{"compound": "WRaS₄", "space_group": "I4₁/acd", "method": "r2SCAN", "calculated band gap [eV]": 2.3}
{"compound": "Bi₂Pb₂O₄Te", "space_group": "I4/mmm", "method": "HSE06", "calculated band gap [eV]": 0.4}
{"compound": "Co₂TiScSi₂", "space_group": "P2₁/c", "method": "r2SCAN", "calculated band gap [eV]": 0.0}
{"compound": "LiBa24N8F23", "space_group": "Cm", "method": "r²SCANh", "calculated band gap [eV]": 0.7}
{"compound": "Ga₂LiPN₄", "space_group": "I4̄", "method": "HSE06", "calculated band gap [eV]": 4.2}
{"compound": "TaLaO₄", "space_group": "C2/c", "method": "GW (G₀W₀@r²SCAN)", "calculated band gap [eV]": 6.2}
{"compound": "KDySe2", "space_group": "R-3m", "method": "HSE06", "remark": "4f levels left out", "calculated band gap [eV]": 2.8}
{"compound": "TaTi₆AuSr₁₆O₃₂", "space_group": "P4/mmm", "method": "r2SCAN", "calculated band gap [eV]": 0.0}
{"compound": "WSrO₄", "space_group": "P4/nbm", "method": "r2SCAN", "calculated band gap [eV]": 4.3}
{"compound": "ThP₂O₇", "space_group": "Cmcm", "method": "HSE06", "calculated band gap [eV]": 7.3}
{"compound": "BaRuS₂O₈", "space_group": "P3̄", "method": "HSE06", "calculated band gap [eV]": 4.0}
{"compound": "ZrPt7", "space_group": "Fm-3m", "method": "r2SCAN", "calculated band gap [eV]": 0.0}